Simulation summary

* V3Fe2 (space group C2/m): r2SCAN+rVV10 electronic DOS in a window of about ±0.4 eV centered on the Fermi energy 1.064 states/eV per atom
* Ba4AsBr5 (space group Immm): PBEsol volume 39 Å³/atom